Simulation summary

## (101) face of alpha-cristobalite SiO2 carrying 4.9 hydroxyls per square nanometre as single silanols, N atom (in a molecule with no bond to the surface; bonded to 2 C and Si; accepting an H bond from O) of intact adsorbed trimethyl(pyrrolidino)silane, areal coverage of 0.61 per square nanometer
PBEsol ΔSCF on r2SCAN+rVV10 geometries results
remark: not checked against measurements
core-level N 1s binding-energy shift (relative to N bonded to 2 C and Si in gaseous SiMe3(NC4H8)): 0.75 eV

## bare alpha-Al2O3 (0001), N atom (bonded to H, N and C; donating an H bond to O) of intact adsorbed benzotriazole, areal coverage of 0.73 per square nanometer
HSE06 ΔSCF on r2SCAN+rVV10 geometries results
remark: not checked against measurements
core-level N 1s binding-energy shift (relative to N bonded to H, C and N in gaseous benzotriazole): -1.03 eV

## (0001)-oriented β-Si3N4 with surface concentrations of 6.0 × 10¹⁴ NH2/cm² and 6.0 × 10¹⁴ NH/cm², N atom (in H6HfN3; bonded to 2 H and Hf; accepting an H bond from N; one of 3 alike) of the adsorbed product of the step N-HfCl(NH2)2* + NH3 → N-Hf(NH2)3* + HCl (earlier: HfCl4 binds at N-H and loses Cl as HCl, then NH3 replaces the grafted group's Cl with NH2, releasing HCl (twice)), areal coverage of 0.67 per square nanometer
r2SCAN ΔSCF on r2SCAN+rVV10 geometries results
remark: not checked against measurements; the product may have lower forms
XPS chemical shift of N 1s vs. N bonded to 3 H in NH3(g): -4.36 eV
initial-state N 1s chemical shift referenced to N bonded to 3 H atoms in the free NH3 molecule: -1.76 eV
final-state term of ΔBE(N 1s) vs. gas-phase NH3 (reference N bonded to 3 H): -2.60 eV

## uncovered (111) face of iridium, N atom (in FN; bonded to F, and to Ir of the surface) of reacted NF3 (split into FN (on Ir) and 2 × F (on Ir)), areal coverage of 0.98 per square nanometer
r2SCAN ΔSCF on r2SCAN+rVV10 geometries results
remark: not checked against measurements; other products may be lower
shift in N 1s core ionisation energy (binding energy plus adsorbate-free surface work function) relative to nitrogen attached to 3 F in NF3 gas: -10.48 eV
initial-state N 1s CLS vs N bonded to 3 F in NF3(g), after adding Φ of the adsorbate-free surface: -4.18 eV
screening contribution to the N 1s binding energy shift with respect to N bound to 3 F in gaseous NF3, with the work function of the adsorbate-free surface added: -6.30 eV

## Ru(0001), with a quarter layer of O in hcp hollows (2×2), N atom (in C6H18N3Ti; bonded to 2 C and Ti; one of 2 alike) of the adsorbed product of the step Ti(NMe2)4 → Ti(NMe2)3* + NMe2*, coverage 0.99 per nm²
RPBE ΔSCF on r2SCAN+rVV10 geometries results
remark: not checked against measurements; the product may have lower forms; the hole is probably overscreened in this small cell
XPS chemical shift of N 1s relative to nitrogen bonded to 2 C and Ti in gaseous tetrakis(dimethylamido)titanium, corrected by adding the adsorbate-free substrate's work function: -0.02 eV

## w-AlN, V_{N}-H_{i} pair, charge 0, atom: N with 4 Al at 1.86 to 1.90 Å, 2.3 Å from the defect
r2SCAN ΔSCF results
remark: such values missed their lab check
N 1s core-level shift relative to the perfect crystal: -0.26 eV
initial-state N 1s binding-energy shift with respect to the pristine crystal: -0.22 eV
ΔEB(N 1s) due to final-state effects (vs. the pristine host): -0.04 eV

## clean (-111) face of HfO2 in the monoclinic phase, N atom (bonded to N and O) of intact adsorbed N2O, areal coverage of 0.76 per square nanometer
r2SCAN ΔSCF on r2SCAN+rVV10 geometries results
remark: not checked against measurements; less sure, as electrons probably drifted into a level that the hole pulls down
core-level N 1s binding-energy shift (relative to N bonded to N and O in gaseous N2O): -1.52 eV
final-state (screening) part of the N 1s shift (relative to N bonded to N and O in gaseous N2O): -2.32 eV

## bare TiN(100), N atom (bonded to 2 C and Zr, and to Ti of the surface; N-C 1.46 Å, N-Zr 2.20 Å, N-surface Ti 2.27 Å) of intact adsorbed ZrCp(NMe2)3, coverage 0.86 per nm²
PBEsol ΔSCF on r2SCAN+rVV10 geometries results
remark: not checked against measurements
shift in nitrogen 1s binding energy from that of nitrogen bonded to 2 C and Zr in gaseous cyclopentadienyl tris(dimethylamino)zirconium, after addition of the adsorbate-free surface's work function: -0.86 eV

## wurtzite GaN, Ge_{Ga}-F_{i} pair, charge 0, atom: N with 1 Ge at 1.92 Å and 3 Ga at 1.98 Å, 1.9 Å from the defect
PBEsol ΔSCF on r2SCAN geometries results
remark: such values missed their lab check
N 1s core-level shift relative to the perfect crystal: 0.38 eV

## GaN with SiO2 films on its polar faces, N atom (bonded to 1 H at 1.02 Å and 3 Ga at 1.93 Å; 0.9 Å into the GaN from the interface at the N face (000-1) of GaN) in a stack
PBEsol ΔSCF on HSE06 geometries results
remark: atoms' shifts narrowly missed their lab check; one small model of the interface
N 1s chemical shift from the average binding energy in the bulk-like region of the GaN: 0.51 eV
ΔEB(N 1s, initial state) relative to the GaN interior mean: -0.10 eV
total minus initial-state N 1s core-level shift (both relative to the mean line inside the GaN): 0.61 eV

## diamond cubic Si (Fd-3m), C_{i}-N_{i} pair, charge -1, atom: N with 3 Si at 1.71 to 1.78 Å, part of the defect
PBEsol ΔSCF on r2SCAN geometries results
remark: such values missed their lab check; one k-point can split like atoms by about 0.3 eV
N 1s BE shift referenced to the nitrogen-on-silicon defect with charge -1: -0.61 eV